## NaLiTa2O6 in R32, rhombohedral
GGA-PBEsol results
theoretical density: 7.171 g/cm³
⟨dNN⟩: 2.021 angstrom
lattice parameter a: 5.358 angstrom
unit cell dimension c: 13.63 angstrom
average Na-site bond length (12 nearest neighbors): 2.743 angstrom

## GeGa2Te4 in I-4m2, tetragonal
GGA-PBEsol results
theoretical density: 6.464 g/cm³
⟨dNN⟩: 2.782 angstrom
lattice parameter a: 5.748 angstrom
unit cell dimension c: 11.23 angstrom
average Ga-site bond length (6 nearest neighbors): 2.840 angstrom

## Ge2InGaTe5 in P3m1, trigonal
rVV10 results
theoretical density: 6.012 g/cm³
⟨dNN⟩: 2.924 angstrom
lattice parameter a: 4.270 angstrom
unit cell dimension c: 16.93 angstrom
average In-site bond length (6 nearest neighbors): 3.053 angstrom

## PbCaTi2O6 in Cmcm, orthorhombic
GGA-PBEsol results
theoretical density: 6.289 g/cm³
⟨dNN⟩: 2.068 angstrom
lattice parameter a: 7.713 angstrom
b: 7.775 angstrom
unit cell dimension c: 7.731 angstrom
average Pb-site bond length (10 nearest neighbors): 2.684 angstrom

## Bi3N5 in Imm2, orthorhombic
r²SCAN results
theoretical density: 9.618 g/cm³
⟨dNN⟩: 2.193 angstrom
lattice parameter a: 3.452 angstrom
b: 13.14 angstrom
unit cell dimension c: 5.306 angstrom
average Bi-site bond length (first coordination sphere): 2.212 angstrom

## Ag2Hg in I4/mmm, tetragonal
GGA-PBE results
theoretical density: 11.81 g/cm³
⟨dNN⟩: 2.948 angstrom
lattice parameter a: 3.092 angstrom
unit cell dimension c: 12.24 angstrom
minimum distance from Hg to any other atom: 3.034 angstrom

## gamma′-Pt3Al
GGA-PBE results
theoretical density: 16.92 g/cm³
⟨dNN⟩: 2.770 angstrom
lattice parameter a: 3.917 angstrom
average Al-site bond length (12 nearest neighbors): 2.770 angstrom
lab value: a = 3.876 Å (Cu3Au type); Pt3Al (phase not stated): density = 17.453 g/cm³ (X-ray)

## MnFeAgGe in F-43m, cubic
GGA-PBEsol results
theoretical density: 8.860 g/cm³
⟨dNN⟩: 2.608 angstrom
lattice parameter a: 6.022 angstrom
average Fe-site bond length (8 nearest neighbors): 2.608 angstrom